wurtzite ZnO [P63mc] was studied in LDA, where its ΔE (vs. P42/mnm phase) equals -56.07 meV atom⁻¹.